DFT results

Within r²SCAN+rVV10, one CH4 molecule in non-crystalline SiO2 (most stable site in a single supercell, center 3.38 Å from the nearest unperturbed host atom, shortest guest–host distance d(H–O) = 2.82 Å, static) (remark: a learned potential made the glass) is found to have a highest harmonic eigenfrequency of the guest with the glass immobilised of 3130 1/cm, a 2nd highest harmonic normal-mode frequency of the gas species with the glass network fixed of 3130 1/cm, a 3rd highest harmonic frequency of the guest (host atoms fixed) of 3120 1/cm, a 4th highest guest harmonic frequency in the frozen-host approximation of 3000 1/cm, a 5th highest guest harmonic frequency in the frozen-host approximation of 1550 1/cm and a 6th highest guest harmonic frequency in the frozen-host approximation of 1550 1/cm.